DFT results

Ba2Ge3SiO10 [Pc]; HSE; min[E_CB2(k) − E_CB1(k)] for k near the CBM (HSE06, up to 5 eV): 0.86 eV
Na2ZnSbI [P4/nmm]; r²SCAN; density ρ: 4.29 g/cm^3; signed distance to the hull of all other phases (positive above): 20 meV/atom; energy of cohesion: 2.31 eV per atom; density of states at the Fermi level: 0.07 per eV per atom
FeTaO4 (iron(III) tantalate) [No. 13], (010) slab; r²SCAN; E_vac − E_VBM: 6.92 eV
tantalum niobium carbide (TaNbC2) [No. 166], (10-14) slab; the study of adsorption in HSE06 (starting from r²SCAN's structures); HSE06-calculated hydrogen adsorption energy ΔE_H: 0.09 eV
Ca-Mg-Al compound Ca6Mg19Al4 [No. 216]; r²SCAN; net magnetic moment μ: 0.00 Bohr magnetons per atom
PaSi4N7 [No. 216]; r²SCAN; mean atomic volume: 12.5 Å³ per atom
GdTi4C2O4 [Cmc21]; r²SCAN; bulk modulus B: 211 GPa
zirconium niobium silicide (Zr2NbSi2) [No. 127]; r²SCAN; signed distance to the hull of all other phases (positive above): -12 meV/atom; density of states at the Fermi level: 0.36 per eV per atom